tetragonal intermetallic TiCu3 [#123] was studied in PBEsol+SOC (remark: doubtful), where its net magnetic moment equals 0.2 μB per atom. tetragonal BaAu2P2 (barium gold phosphide) [#139] was studied in PET-OMAD-S (machine-learned potential), where its bulk modulus equals 86 GPa. Within PBEsol, monoclinic HfSiP2 [#6] is found to have a formation energy of -0.8 eV per atom. cubic intermetallic VRuIrGa [#216] (at 4.5 gigapascals) was studied in PBEsol, where its volume equals 13 Å³ per atom. Within HSE06, monoclinic intermetallic FeCo3Pt2 [#10] (remark: doubtful) is found to have a formation energy of -0.4 eV per atom. Within r2SCAN, tetragonal intermetallic CrIrAu2 [#123] is found to have a density of states within about 0.4 eV of the Fermi level of 0.873 states/eV per atom, a spin polarisation near the Fermi level of 65.08 %, a highest zone-centre vibration of the computed cell of 220.2 cm⁻¹, a largest spin moment on one atom of 3.547 μB and an energy of mixing from CrIr3 and CrAu3 in the Pm-3m structure of 253.9 meV/atom. Within HSE06, tetragonal intermetallic Cs4BaSr3Bi4 [#121] (ε_biax = -0.8% in the (001) plane) is found to have a volume of 52 Å³ per atom. CrB-type ZrSi (uniaxially strained by -1.2% along [010]) was studied in PBEsol, where its lowest optical phonon at the zone centre (negative if imaginary) equals 162.3 cm⁻¹. Within r2SCAN+D3(BJ), trigonal Hf2PtS6 (hafnium platinum sulfide) [#164] (uniaxially strained by +2% along [11-20]) is found to have a volume of 21 Å³ per atom. Within PBEsol, CaAgAsO4 [I-4] is found to have a mean electron effective mass of 0.49 electron masses. orthorhombic Al3P2As [#44] was studied in PET-OMAD-S (machine-learned potential), where its volume equals 21 Å³ per atom. Li2CaMgBr4Cl2 [P1] (+2% uniaxial strain along [010]) was studied in r2SCAN, where its lowest optical phonon at the zone centre (negative if imaginary) equals 59.67 cm⁻¹, its mean electronic relative permittivity equals 3.029 and its long-wavelength refractive index (mean over directions) equals 1.740. hexagonal NaNbS2 (sodium niobium sulfide) [#187] was studied in r2SCAN, where its density equals 4.173 g/cm³, its mean distance to the nearest neighbour equals 2.583 Å, its lattice constant a equals 3.405 Å, its lattice constant c equals 7.133 Å and its mean distance from the Na site to its 14 nearest neighbours equals 3.174 Å. rhombohedral BaLaTe2 (barium lanthanum telluride) [#166] (ε_biax = +2% in the (0001) plane) was studied in HSE06, where its density of states within about 0.2 eV of the Fermi level equals 0.443 states/eV per atom, its mean Fermi velocity equals 5.874 10⁵ m/s, its energy relative to the unstrained cell equals 5.360 meV/atom and its mean in-plane stress, positive in tension equals 1.073 GPa. alpha-PbO2-type SnO2 [Pbcn] (+0.8% biaxial strain in the (001) plane) was studied in HSE06+BSE, where its refractive index at 589 nm with excitons equals 2.121. In the lab, unstrained SnO2 (cassiterite, P42/mnm) shows a refractive index of 1.9968 (at 589 nm). Within PET-MAD-S 1.6 (machine-learned potential), trigonal InB3AsSb3 [#156] is found to have a volume of 21 Å³ per atom. Within PBEsol, IrNiCu4 [P4/mmm] is found to have an elastic constant C33 of 219.0 GPa, an elastic constant C44 of 119.4 GPa, a Drude plasma energy (mean over directions) of 5.707 eV, a Drude plasma energy (in the basal plane) of 6.404 eV, a Drude plasma energy (along c) of 3.960 eV and a resistivity times mean free path, ρλ (mean over directions) of 7.541 10⁻¹⁶ Ω m². Within revTPSS, cubic intermetallic AgAuSn [#216] is found to have a calculated band gap of 0.0 eV. K2Li4LaAcAs4 [C2/m] (+0.5% biaxial strain in the (001) plane) was studied in HSE06, where its calculated smallest direct gap equals 1.511 eV. Within SevenNet-l3i5 (machine-learned potential), tetragonal intermetallic La6Zn4AlIn [#139] is found to have a formation energy of -0.4 eV per atom. monoclinic intermetallic VNi [#11] was studied in PBEsol, where its volume equals 11 Å³ per atom. Within r2SCAN, tetragonal Zn2GaPN4 [#82] (+3% equibiaxial strain in (001), other strain components zero) is found to have a calculated smallest direct gap of 2.994 eV. Ta3W4Ti [Pmm2] was studied in PET-OMAD-S (machine-learned potential), where its lowest optical phonon at the zone centre (negative if imaginary) equals 97.21 cm⁻¹. Within optB86b-vdW, tetragonal CaCoRuGe2 (calcium cobalt ruthenium germanide) [#119] is found to have a formation energy of -0.5 eV per atom.